{"formula": "a-In-Zn-O (cation ratio In:Zn = 2:1)", "case": "In atom (with a share of the trapped electrons; neighbours O at 2.10, 2.17, 2.20, 2.22 and 2.28 Å; nearest metal In at 2.94 Å; 3.91 Å from the defect) at interstitial H (charge -1; as a hydroxyl; nearest metals In at 2.6 Å, Zn at 2.7 Å, In at 2.7 Å, In at 2.7 Å and Zn at 2.8 Å)", "xc": "HSE06 on r2SCAN geometries", "remark": "such values missed their lab check, which had only other elements; a learned potential made the glass; it may ionize in a larger cell; metals trap two of the electrons, and in HSE06 such forms are almost never as stable as charge +1; the sign means little, as η is near 1", "¹¹⁵In NMR quadrupolar coupling parameter C_Q [MHz]": -158, "quadrupole asymmetry parameter η": 0.98}
{"formula": "amorphous mixed oxide of indium, gallium and zinc in the atomic proportions 10:1:1", "case": "In atom (bonded to 5 O at 2.12 to 2.19 Å), quenched, defect-free, sample ID 3", "xc": "LAK on r2SCAN geometries", "remark": "such values missed their lab check, which had only other elements; a learned potential made the glass", "¹¹⁵In NMR quadrupolar coupling parameter C_Q [MHz]": 163}
{"formula": "amorphous In-Ga-Zn oxide (In:Ga:Zn = 3:1:1)", "case": "In atom (bonded to 7 O; 3.96 Å from the defect) at an O vacancy holding two H (charge 0; as two H on metals; the missing O was bonded to 2 In and 2 Zn; nearest metals Zn at 1.9 Å, In at 2.2 Å, Zn at 2.5 Å, In at 2.5 Å and Zn at 3.0 Å)", "xc": "r2SCAN", "remark": "such values missed their lab check, which had only other elements; a learned potential made the glass; the sign means little, as η is near 1", "¹¹⁵In NMR quadrupolar coupling parameter C_Q [MHz]": 146, "quadrupole asymmetry parameter η": 0.95}
{"formula": "amorphous mixed oxide of indium, gallium and zinc in the atomic proportions 4:2:3", "case": "In atom (bonded to 5 O; to 6 O without the defect; 3.04 Å from the defect) at interstitial H (charge -1; as a hydroxyl; nearest metals Zn at 2.5 Å, Zn at 2.5 Å, In at 2.6 Å, In at 2.9 Å and In at 3.0 Å)", "xc": "LAK on r2SCAN geometries", "remark": "such values missed their lab check, which had only other elements; a learned potential made the glass; it may ionize in a larger cell; metals trap two of the electrons, and in HSE06 such forms are almost never as stable as charge +1", "¹¹⁵In NMR quadrupolar coupling parameter C_Q [MHz]": -310}
{"formula": "amorphous In-Ga-Zn oxide (In:Ga:Zn = 1:3:2)", "case": "In atom (bonded to 6 O at 2.05 to 2.39 Å), defect-free, quenched sample 2", "xc": "r2SCAN", "remark": "such values missed their lab check, which had only other elements; a learned potential made the glass", "¹¹⁵In NMR quadrupolar coupling parameter C_Q [MHz]": -300, "quadrupole asymmetry parameter η": 0.86}
{"formula": "a-InGaZnO₄ cooled at a rate of 3 × 10¹² K/s", "case": "In atom (bonded to 6 O; 3.85 Å from the defect) at an O vacancy holding one H (charge +1; as H on metal; the missing O was bonded to 2 In and 1 Ga; nearest metals Ga at 1.9 Å, In at 2.0 Å, In at 2.4 Å, Ga at 3.3 Å and Zn at 3.4 Å)", "xc": "LAK on r2SCAN geometries", "remark": "such values missed their lab check, which had only other elements; a learned potential made the glass", "¹¹⁵In NMR quadrupolar coupling parameter C_Q [MHz]": 165}
{"formula": "amorphous mixed oxide of indium, gallium and zinc in the atomic proportions 2:1:1", "case": "In atom (neighbours O at 2.02, 2.02, 2.13, 2.15 and 2.17 Å; nearest metal Zn at 3.08 Å; 2.52 Å from the defect) at interstitial H (charge +1; as a hydroxyl; nearest metals In at 2.4 Å, In at 2.5 Å, Ga at 2.6 Å, In at 2.8 Å and In at 3.0 Å)", "xc": "LAK on r2SCAN geometries", "remark": "such values missed their lab check, which had only other elements; a learned potential made the glass", "¹¹⁵In NMR quadrupolar coupling parameter C_Q [MHz]": -221, "quadrupole asymmetry parameter η": 0.85}
{"formula": "amorphous In-Ga-Zn oxide (In:Ga:Zn = 1:1:2)", "case": "In atom (bonded to 5 O; 3.11 Å from the defect) at an O vacancy (charge 0; the missing O was bonded to 2 Ga and 1 Zn; nearest metals Ga at 1.4 Å, Ga at 1.4 Å, Zn at 2.1 Å, In at 3.1 Å and Zn at 3.2 Å)", "xc": "LAK on r2SCAN geometries", "remark": "such values missed their lab check, which had only other elements; a learned potential made the glass", "¹¹⁵In NMR quadrupolar coupling parameter C_Q [MHz]": -303}
{"formula": "amorphous In-Ga oxide (In:Ga = 3:1)", "case": "In atom (bonded to 6 O; 3.60 Å from the defect) at an O vacancy holding one H (charge -1; as H on metal; the missing O was bonded to 4 In; nearest metals Ga at 1.6 Å, In at 2.2 Å, In at 2.3 Å, In at 2.6 Å and In at 3.7 Å)", "xc": "r2SCAN", "remark": "such values missed their lab check, which had only other elements; a learned potential made the glass; it may ionize in a larger cell; metals trap two of the electrons, and in HSE06 such forms are almost never as stable as charge +1", "¹¹⁵In NMR quadrupolar coupling parameter C_Q [MHz]": 206, "quadrupole asymmetry parameter η": 0.47}
{"formula": "amorphous mixed oxide of indium, gallium and zinc in the atomic proportions 2:1:2", "case": "In atom (bonded to 5 O; to 6 O without the defect; 3.13 Å from the defect) at an O vacancy (charge +2; the missing O was bonded to 2 Ga and 1 Zn; nearest metals Zn at 2.1 Å, Ga at 2.3 Å, Ga at 2.8 Å, Zn at 3.1 Å and In at 3.1 Å)", "xc": "HSE06 on r2SCAN geometries", "remark": "such values missed their lab check, which had only other elements; a learned potential made the glass", "¹¹⁵In NMR quadrupolar coupling parameter C_Q [MHz]": -279}
{"formula": "amorphous mixed oxide of indium, gallium and zinc in the atomic proportions 1:1:4", "case": "In atom (neighbours O at 2.10, 2.13, 2.13, 2.17 and 2.19 Å; nearest metal Ga at 2.98 Å; 2.29 Å from the defect) at an O vacancy (charge +2; the missing O was bonded to 1 In, 1 Ga and 1 Zn; nearest metals In at 2.3 Å, Zn at 2.5 Å, Ga at 2.7 Å, In at 3.4 Å and In at 3.5 Å)", "xc": "LAK on r2SCAN geometries", "remark": "such values missed their lab check, which had only other elements; a learned potential made the glass", "¹¹⁵In NMR quadrupolar coupling parameter C_Q [MHz]": 307, "quadrupole asymmetry parameter η": 0.13}
{"formula": "amorphous In-Ga-Zn oxide (In:Ga:Zn = 3:2:1)", "case": "In atom (bonded to 5 O at 2.08 to 2.32 Å), defect-free, quenched sample 1", "xc": "LAK on r2SCAN geometries", "remark": "such values missed their lab check, which had only other elements; a learned potential made the glass", "¹¹⁵In NMR quadrupolar coupling parameter C_Q [MHz]": -288}
{"formula": "In₂O₃ in the amorphous phase", "case": "In atom (bonded to 6 O; 3.66 Å from the defect) at an O vacancy (charge +2; the missing O was bonded to 3 In; nearest metals In at 2.5 Å, In at 2.7 Å, In at 2.8 Å, In at 2.9 Å and In at 3.6 Å)", "xc": "LAK on r2SCAN geometries", "remark": "such values missed their lab check, which had only other elements; a learned potential made the glass", "¹¹⁵In NMR quadrupolar coupling parameter C_Q [MHz]": 129}
{"formula": "amorphous In-Ga oxide (In:Ga = 1:1)", "case": "In atom (with a share of the trapped electrons; neighbours O at 2.12, 2.16, 2.20 and 2.24 Å; nearest metal In at 2.87 Å; 2.98 Å from the defect) at interstitial H (charge -1; as a hydroxyl; nearest metals In at 2.7 Å, In at 2.7 Å, Ga at 2.9 Å, In at 3.0 Å and In at 3.0 Å)", "xc": "LAK on r2SCAN geometries", "remark": "such values missed their lab check, which had only other elements; a learned potential made the glass; metals trap two of the electrons, and in HSE06 such forms are almost never as stable as charge +1", "¹¹⁵In NMR quadrupolar coupling parameter C_Q [MHz]": 166, "quadrupole asymmetry parameter η": 0.30}
{"formula": "a-In-Ga-O (cation ratio In:Ga = 2:1)", "case": "In atom (bonded to 6 O at 2.08 to 2.27 Å), quenched, defect-free, sample ID 1", "xc": "r2SCAN", "remark": "such values missed their lab check, which had only other elements; a learned potential made the glass; the sign means little, as η is near 1", "¹¹⁵In NMR quadrupolar coupling parameter C_Q [MHz]": -186, "quadrupole asymmetry parameter η": 1}
{"formula": "amorphous In-Ga-Zn oxide (In:Ga:Zn = 3:1:2)", "case": "In atom (bonded to 6 O at 2.13 to 2.24 Å), defect-free, quenched sample 2", "xc": "r2SCAN with semicore states", "remark": "such values missed their lab check, which had only other elements; a learned potential made the glass", "¹¹⁵In NMR quadrupolar coupling parameter C_Q [MHz]": 68}
{"formula": "amorphous In-Ga oxide (In:Ga = 1:2)", "case": "In atom (with a share of the trapped electrons; neighbours O at 2.10, 2.17, 2.18, 2.23 and 2.38 Å; nearest metal Ga at 3.06 Å; 2.55 Å from the defect) at interstitial H (charge -1; as a hydroxyl; nearest metals Ga at 2.5 Å, In at 2.6 Å, Ga at 2.7 Å, In at 2.7 Å and In at 3.5 Å)", "xc": "HSE06 on r2SCAN geometries", "remark": "such values missed their lab check, which had only other elements; a learned potential made the glass; metals trap two of the electrons, and in HSE06 such forms are almost never as stable as charge +1; includes a lasting rearrangement of the glass", "¹¹⁵In NMR quadrupolar coupling parameter C_Q [MHz]": -156, "quadrupole asymmetry parameter η": 0.70}
{"formula": "a-In-Zn-O (cation ratio In:Zn = 5:1)", "case": "In atom (bonded to 5 O; 2.92 Å from the defect) at interstitial H (charge +1; as a hydroxyl; nearest metals Zn at 2.6 Å, In at 2.7 Å, Zn at 2.8 Å, In at 2.9 Å and In at 3.2 Å)", "xc": "LAK on r2SCAN geometries", "remark": "such values missed their lab check, which had only other elements; a learned potential made the glass", "¹¹⁵In NMR quadrupolar coupling parameter C_Q [MHz]": -136}
{"formula": "amorphous mixed oxide of indium, gallium and zinc in the atomic proportions 5:1:3", "case": "In atom (bonded to 5 O at 2.07 to 2.20 Å), quenched, defect-free, sample ID 3", "xc": "LAK on r2SCAN geometries", "remark": "such values missed their lab check, which had only other elements; a learned potential made the glass", "¹¹⁵In NMR quadrupolar coupling parameter C_Q [MHz]": -214}
{"formula": "amorphous mixed oxide of indium, gallium and zinc in the atomic proportions 4:1:1", "case": "In atom (bonded to 6 O at 2.06 to 2.43 Å) (the higher in coupling of 2 such), quenched, defect-free, sample ID 3", "xc": "r2SCAN with semicore states", "remark": "such values missed their lab check, which had only other elements; a learned potential made the glass", "¹¹⁵In NMR quadrupolar coupling parameter C_Q [MHz]": 338}
{"formula": "amorphous mixed oxide of indium, gallium and zinc in the atomic proportions 5:1:6", "case": "In atom (bonded to 5 O at 2.09 to 2.48 Å), quenched, defect-free, sample ID 4", "xc": "HSE06 on r2SCAN geometries", "remark": "such values missed their lab check, which had only other elements; a learned potential made the glass", "¹¹⁵In NMR quadrupolar coupling parameter C_Q [MHz]": 213}